formula & space group & system & functional & remark & result & lab value \\
\hline
SrEuAg₂Cu₂Ge₄ & C222, No. 21 & - & DFT (PBEsol) & - & theoretical band-gap energy 0.00 eV & - \\
Ti₃Sn & Pm3̄m, No. 221 & +0.8% biaxial strain in the (001) plane & DFT (PBEsol) & - & Fermi velocity averaged over the Fermi surface 1.887 10⁵ m/s; ΔE vs. the undeformed cell 0.352 meV atom⁻¹; average in-plane normal stress (+ tensile, − compressive) 0.319 GPa & - \\
Ta2WMoN4 & P3m1 & at 4 GPa & DFT (PBEsol) & - & density of states N(E) averaged over approximately E_F ± 0.2 eV 0.295 states/eV per atom & - \\
ordered TiSe₀.₇₅S₀.₂₅ & C2, No. 5 & - & DFT (PBEsol) & - & E_f -1.33 eV atom⁻¹ & - \\
PtAl₄Si & P4/mmm, No. 123 & - & BEEF-vdW & - & average volume per atom 17.7 Å3/atom & - \\
Cr₂GeN & P6₃/mmc, No. 194 & on the lattice of Ti2GeN & PBEsol+DMFT & - & largest long-lived d-shell local moment in the paramagnetic state 2.760 μB; maximum instantaneous local moment of a d shell 3.179 μB & - \\
BaPd₂Ga & Pmmn, No. 59 & - & SevenNet-l3i5 (machine-learned potential) & without LO-TO splitting & highest-frequency Γ mode without LO–TO splitting 218 1/cm & - \\
SrTe₃ & P4̄2₁m, No. 113 & at 2 GPa & r²SCANh & - & theoretical band-gap energy 1.18 eV & - \\
V₂RhCo & P4/mmm, No. 123 & - & RPA@r²SCAN & - & E_f -0.23 eV atom⁻¹ & - \\
Sr₂Ni₆Sn & C2/m, No. 12 & -1% uniaxial strain along [100] & DFT (r2SCAN) & - & density of states N(E) averaged over approximately E_F ± 0.2 eV 0.836 states/eV per atom; ΔE vs. the undeformed cell 0.148 meV atom⁻¹; tension-positive uniaxial stress -0.495 GPa & - \\
SrPd₅Ge₂ & Immm, No. 71 & - & PET-OMat-S (machine-learned potential) & - & average volume per atom 18.4 Å3/atom & - \\
PbSn₂Mg₂Te₅ & I4mm, No. 107 & - & DFT-LDA & - & theoretical band-gap energy 0.26 eV & - \\
Li₂O & Pnma, No. 62 & -1.5% uniaxial strain along [001] & DFT (r2SCAN) & doubtful: the differences between the cells may be largely numerical noise or rounding & CBM effective mass 0.83 m_e & - \\
Heusler Ni₂CuSn & - & +3% uniaxial strain along [110], other dimensions held & DFT (PBEsol) & - & density of states N(E) averaged over approximately E_F ± 0.2 eV 0.562 states/eV per atom; Fermi velocity averaged over the Fermi surface 5.970 10⁵ m/s; ΔE vs. the undeformed cell 9.134 meV atom⁻¹; tension-positive uniaxial stress 7.281 GPa & - \\
Pb₃Sn₂SSe₄ & R3m, No. 160 & - & DFT (r2SCAN) & - & average volume per atom 28.0 Å3/atom & - \\
IrIn2 & Fddd & +3% biaxial strain in the (001) plane & hybrid DFT (HSE06) & - & density of states N(E) averaged over approximately E_F ± 0.4 eV 0.441 states/eV per atom; ΔE vs. the undeformed cell 24.52 meV atom⁻¹; average in-plane normal stress (+ tensile, − compressive) 6.130 GPa & - \\
MnP-type PdSi & Pnma & - & optB88-vdW & - & density of states N(E) averaged over approximately E_F ± 0.2 eV 0.245 states/eV per atom & - \\
BaSr2AlO4F & I4/mcm & -1.6% biaxial strain in the (110) plane & hybrid DFT (HSE06) & - & CBM effective mass 1.09 m_e & - \\
AuInS2 & P42/m & -0.5% biaxial strain in the (001) plane & DFT (PBEsol) & doubtful: it relaxed to a cell whose proportions differ from the given one's by over 8% & CBM effective mass 0.90 m_e & - \\
La₂Y₄Li₅Cu & I4/mmm, No. 139 & - & SevenNet-l3i5 (machine-learned potential) & - & elastic stiffness c44 10.25 GPa; ν_VRH 0.365; longitudinal sound velocity v_l (polycrystalline) 3.452 km/s; polycrystalline shear wave velocity 1.593 km/s; Debye temperature from elastic constants 180.2 K & - \\
InSb & Pmna & +3% uniaxial strain along [001] & DFT (r2SCAN) & - & length of lattice vector a 5.748 Å; b-axis lattice constant 24.41 Å; lattice parameter c 3.254 Å; volumetric mass density 6.883 g cm⁻³; mean nearest-neighbor separation 3.012 Å; smallest first-neighbour distance of antimony 3.009 Å & unstrained InSb (cubic, F-43m): density 5.789 g/cm³ (single crystal, 298 K) \\
Co₃NiAl₄ & Im3̄m, No. 229 & - & MS-B86bl & - & magnetic moment per atom 0.20 μB per atom & - \\
Co & Im3̄m, No. 229 & - & DFT-LDA & - & magnetic moment per atom 1.65 μB per atom & saturation moment per atom 1.41 μB (bcc) \\
C₁₀H₁₀Br₂CdN₆O₂ & P1̄, No. 2 & - & rVV10 & doubtful & CBM effective mass 4.23 m_e & - \\
Y3Ga2SnGe & Cm & - & mBEEF & - & theoretical band-gap energy 0.00 eV & - \\
Pt₅NiGe₃ & Amm2, No. 38 & at 6 GPa & DFT (PBEsol) & - & density of states N(E) averaged over approximately E_F ± 0.2 eV 0.259 states/eV per atom & - \\
Rb₃KZn₂Pb₂ & Pm, No. 6 & - & DFT (PBEsol) & - & shear modulus (VRH average) 6.34 GPa; aggregate Young's modulus Y (VRH) 16.37 GPa; ν_VRH 0.291; longitudinal sound velocity v_l (polycrystalline) 2.173 km/s; polycrystalline shear wave velocity 1.179 km/s & - \\
Sc₅OsPd₄ & P4/mmm, No. 123 & - & DFT (r2SCAN) & - & volumetric mass density 7.955 g cm⁻³; mean nearest-neighbor separation 2.814 Å; length of lattice vector a 3.263 Å; lattice parameter c 16.49 Å; avg. NN distance at the Os site (8 neighbors) 2.770 Å & - \\
MgSn2Se2Te & Fmm2 & - & DFT (PBEsol) & - & E_f -0.58 eV atom⁻¹ & - \\
Ba₂HfFeO₆ & Fm3̄m, No. 225 & - & DFT (r2SCAN) & - & magnetic moment per atom 0.40 μB per atom & - \\
BaSrGa₆AlIn & Imm2, No. 44 & -1% biaxial strain in the (010) plane & DFT (r2SCAN) & - & average volume per atom 22.7 Å3/atom & - \\
BeHg2SSe2 & Cmc21 & - & PET-MAD-S 1.6 (machine-learned potential) & - & shear modulus (VRH average) 24.22 GPa; aggregate Young's modulus Y (VRH) 64.10 GPa; ν_VRH 0.323; longitudinal sound velocity v_l (polycrystalline) 3.613 km/s; polycrystalline shear wave velocity 1.847 km/s; Debye temperature from elastic constants 215.4 K & - \\